At the PBEsol on HSE06 geometries level, a silver–hydrogen defect pair (Ag_Si–H_i) in diamond cubic Si (charge +1, spin 1/2, about C1 symmetry, nucleus: Si with 4 Si at 2.33 to 2.36 Å, 6.14 Å from the atom with the most spin) (remark: the isotropic part lacks core polarization) shows an isotropic ²⁹Si hyperfine parameter A_iso of -6.89 MHz and an axial component b of the ²⁹Si hyperfine tensor (A∥ = a + 2b) of -3.86 MHz.